Computed values

| crystal | space group | case | method | work function [eV] |
|---|---|---|---|---|
| CmPt2 | Fd-3m | (100) slab, terminated by 2 Pt, with Cm beneath | r2SCAN | 4.39 |
| Mg4Pd3Au | R-3m | (0001) surface, ending in Au over Mg | r2SCAN | 4.45 |
| Ti4ZnN2 | Cmcm | (130) slab, Zn-terminated, with 3 Ti beneath | r2SCAN | 3.80 |
| CoBe5 | F-43m | (100) slab, Be-terminated, with 2 Be beneath | r2SCAN | 4.80 |